Simulation summary

## Si(110), with one H on each top Si atom, etch step (*Si)(*SiH)2SiH + F2(g) → (*Si)(*SiH)2SiF + HF(g) (F2 replacing H), 1.25 nm² cell
r²SCAN+rVV10 results
ZPE correction to the reaction energy (separated reactants → separated products): 0.04 eV